DFT results

r2SCAN+rVV10 with HSE06 band edges run on TaRu(101) on top of MgO(100) (remark: this method failed a lab check: a barrier's change between two metals on one substrate) finished: electron barrier = 2.35 eV, hole barrier = 4.34 eV
r2SCAN+rVV10 with HSE06 band edges run on P42/mnm SnO2(100) on P4mm BaTiO3(110) finished: valence offset (film less substrate) = -0.594 eV, conduction offset (film less substrate) = -1.03 eV
DFT-r2SCAN run on CdZn7Se8 in F-43m finished: energy of formation = -0.8 eV/atom
r2SCAN+rVV10 run on P-4m2 AlGaAs2(001) [zincblende (100)] on I41/a BaMoO4(001) finished: work of separation = 0.766 J/m², shortest distance across = 2.10 Å, interface dipole = 1.61 eV
r2SCAN+rVV10 with HSE06 band edges run on PtSeTe on HfSeS (remark: unreliable, as it has next to no gap; this method failed a lab check: barrier for holes) finished: hole barrier from the lower sheet into the upper = -1.20 eV
r2SCAN+rVV10 with HSE06 band edges run on I-42d AgInSe2(110) on Pnma Ca2SiO4(100) finished: valence offset (film less substrate) = 2.49 eV, conduction offset (film less substrate) = -2.56 eV
r2SCAN+rVV10 run on Fe(111)/t-HfO2(101), coincidence cell 2 finished: shortest distance across = 1.95 Å, interface dipole = 0.728 eV
r2SCAN+rVV10 with HSE06 band edges run on HfS2(0001) on an AuI(001) substrate finished: valence offset (film less substrate) = -1.27 eV, conduction offset (film less substrate) = -1.53 eV
r2SCAN+rVV10 with HSE06 band edges run on Ca2Sn(101) on a La2O2Se(01-11) substrate finished: valence offset (film less substrate) = 2.30 eV, conduction offset (film less substrate) = -0.585 eV
r2SCAN+rVV10 run on HfS2(0001)/CaCd2Sb2(0001) finished: work of separation = 0.449 J/m², shortest distance across = 2.80 Å, interface dipole = 1.09 eV
r2SCAN+rVV10 run on Fm-3m Pd(100) on Aem2 Bi2TeO5(100) finished: shortest distance across = 2.09 Å, interface dipole = 0.667 eV
r2SCAN+rVV10 run on Ta2N(11-2-1)/GaSb(110) finished: shortest distance across = 2.64 Å, interface dipole = -0.0387 eV
r2SCAN+rVV10 run on W5Si3(101)/Cu3Sn(100) finished: work of separation = 2.97 J/m², shortest distance across = 2.43 Å, contact potential = 0.0542 eV
r2SCAN with HSE06 band edges run on NbC contact on Si(001) (remark: this method failed a lab check: a barrier's change between two nitrides or other such compounds on Si or Ge) finished: electron barrier = 0.220 eV, hole barrier = 0.899 eV
r2SCAN+rVV10 with HSE06 band edges run on Sb(0001) on top of CaGeN2(110) (remark: this method failed a lab check: a barrier's change between two metals on one substrate) finished: electron barrier = 2.09 eV, hole barrier = 1.92 eV
r2SCAN+rVV10 with HSE06 band edges run on Ru(0001) on BeAl2O4(100) (olivine structure) finished: electron barrier = 5.11 eV